Simulation summary

formula; symmetry; theory; result
Sc2Ir5B2P; P4/mbm; r2SCAN meta-GGA; "mean Bader charge (Sc) 1.68 e; mean Bader charge (Ir) -0.65 e; mean Bader charge (B) 0.00 e; mean Bader charge (P) -0.15 e"
EuCd2As2; P-3m1; r2SCAN+rVV10; "field gradient Vzz (Eu) 1.60 ×10²¹ V/m²; field gradient's asymmetry (Eu) 0.00; quadrupole coupling size (Eu) 34.9 MHz; highest NQR line (Eu) 10.5 MHz; field gradient Vzz (Cd) 1.61 ×10²¹ V/m²; field gradient's asymmetry (Cd) 0.00"
cubic B₇ClO₁₃Zn₃ boracite; -; r2SCAN meta-GGA; "gap slope with pressure 42.7 meV/GPa; theoretical gap slope with log volume -7.38 eV; theoretical least direct gap slope with log volume -7.38 eV; hydrostatic bulk modulus 173 GPa"
titanium aluminum carbide Ti₈AlC₄; I4/m; r2SCAN meta-GGA; "elastic constant (C11) 209 GPa; elastic constant (C12) 153 GPa; elastic constant (C13) 80.2 GPa; elastic constant (C33) 346 GPa; elastic constant (C44) 112 GPa; elastic constant (C66) 102 GPa"
CrPSSe₃; C2/m; HSE06 hybrid DFT; theoretical least direct gap 1.44 eV
C₁₂H₁₁NO₄; P1̄; r2SCAN + spin-orbit coupling; "valence spin splitting 0.00 meV; valence spin splitting coefficient α 0.00 eV Å; conduction spin splitting 0.00 meV; conduction spin splitting coefficient α 0.00 eV Å"
vanadium chromium gallium nitride V₄Cr₂Ga₃N₃; C2/c; r2SCAN meta-GGA; "states at the Fermi level per eV per atom of its element (V 3d) 1.25; states at the Fermi level per eV per atom of its element (Cr 3d) 0.59; states at the Fermi level per eV per atom of its element (Ga 4s) 0.030; states at the Fermi level per eV per atom of its element (Ga 4p) 0.13; states at the Fermi level per eV per atom of its element (N 2p) 0.089"
CrFe3P4; Pm; r2SCAN meta-GGA; "log moment slope with log volume 2.87; hydrostatic bulk modulus 157 GPa"
Ba₃I₂O₅Sc₂; I4/mmm; r2SCAN+rVV10; "electrons per atom (filled shells, I 5p) 5.7; band centre from the valence band top (filled shells, I 5p) -1.19 eV"
intermetallic MgMnPt₂; Cmmm; r2SCAN meta-GGA; "field gradient Vzz (Mg) -0.61 ×10²¹ V/m²; field gradient's asymmetry (Mg) 0.50; quadrupole coupling size (Mg) 2.96 MHz; highest NQR line (Mg) 0.850 MHz; field gradient Vzz (Mn) -2.17 ×10²¹ V/m²; field gradient's asymmetry (Mn) 0.12"
K2HfSeS2; Cmcm; r2SCAN+rVV10 shifted to the HSE06 gap; "theoretical onset above band gap 0.22 eV; onset of direct absorption at 10 per μm 3.01 eV; direct absorption at 589 nm 0.00 per μm; efficiency of an ideal solar cell 0.5 μm thick by direct absorption 9.6 %"
intermetallic Ta₂WFe; Fm3̄m; r2SCAN meta-GGA; "interband ε2 (0.5 eV) 59; interband ε2 (0.75 eV) 53; interband ε2 (1 eV) 54; interband ε2 (1.25 eV) 42; interband ε2 (1.5 eV) 36; interband ε2 (2 eV) 44"
Na₄Si₂SrTe₆; C2; r2SCAN+rVV10; "nearest neighbours (Si–Si) 2.36 Å; nearest neighbours (Si–Te) 2.51 Å; nearest neighbours (Na–Te) 3.16 Å; nearest neighbours (Sr–Te) 3.31 Å"
Fr₃H₂I; P3̄m1; r2SCAN + spin-orbit coupling; "valence spin splitting 0.00 meV; valence spin splitting coefficient α 0.00 eV Å; conduction spin splitting 0.00 meV; conduction spin splitting coefficient α 0.00 eV Å"
intermetallic Ag₅InSn; P4/mmm; r2SCAN meta-GGA; "reflectance (450 nm) 63 %; reflectance (550 nm) 67 %; reflectance (633 nm) 74 %; reflectance (650 nm) 75 %"
sodium cerium manganese sulfide Na₂CeMnS₄; Imma; r2SCAN meta-GGA; mean electron mass 25.00 electron masses